Calculated properties

| Compound | System | Functional | Remark | Energy change on moving the solute from a substitutional site in bulk NiSi to the segregation site [eV] |
|---|---|---|---|---|
| Ru substituting for Si at the (110) twin boundary in MnP-type NiSi | substituting on the most compressed Si site, one solute atom per 0.68 nm² | r2SCAN | not checked against measurements | -1.20 |